- the aqueous reaction H2O + GeH2F(GeH3) → H2 + GeHF(OH)(GeH3), undissociated molecules at 1 mol/L in pure water, no explicit solvent: DLPNO-CCSD(T)/CBS//B3LYP-D4 plus ωB97M-V/SMD solvation (remark: checked against only a few measurements) Gibbs energy of reaction at 25 °C -15.7 kJ/mol
- Si-terminated MoSi2(10-11) slab (hexagonal bulk structure) with Si3H8 adsorbed: optB88-vdW//rev-vdW-DF2 (remark: the same calculation in rev-vdW-DF2 missed its lab check on binding energies) harmonic free energy of adsorption at 10 Pa (200 °C) 0.58 eV, harmonic free energy of adsorption at 10 Pa (300 °C) 0.82 eV, harmonic free energy of adsorption at 10 Pa (400 °C) 1.06 eV